DFT results

Calculations on Ra2CoB6O12 in R-3 with r2SCAN+U yield a Co magnetic moment of 2.68 Bohr magnetons. Calculations on NbNiZn2 in P4/mmm with DFT (r2SCAN) yield a Ni magnetic moment of 0.15 Bohr magnetons.